First-principles data

* O vacancy adjacent to the Si(001)/SiO2 interface in model 3, 0.1 Å into the amorphous SiO2 from interface 1, total charge 0, reaction: Si-Si + H2O → Si-OH + H-Si: HISS + transition-state theory with a kT/h prefactor (remark: one path at one site in one model; not checked against measurements) order of magnitude, log10(k/s⁻¹), of the forward rate with zero-point vibrational energy correction at 125 °C -9.2, order of magnitude, log10(k/s⁻¹), of the forward rate with zero-point vibrational energy correction at 400 °C 0.1, log10(k_rev/s⁻¹) with zero-point energy correction at 125 °C -20.6, log10(k_rev/s⁻¹) with zero-point energy correction at 400 °C -6.7